First-principles data

With r²SCAN+rVV10, we obtain for P6/mmm HfB2(0001) on P-3m1 Ta2C(0001) a work of separation W_sep of 8.23 J m-2, a minimum interfacial distance of 2.44 Å and a work function difference (HfB2 minus Ta2C) of 1.22 eV. Calculations on K2SnCl6 (100) covered by BP (100) with r²SCAN+rVV10 yield a work of separation W_sep of 0.21 J m-2, a minimum interfacial distance of 2.20 Å and a potential step due to the interface dipole of 1.70 eV.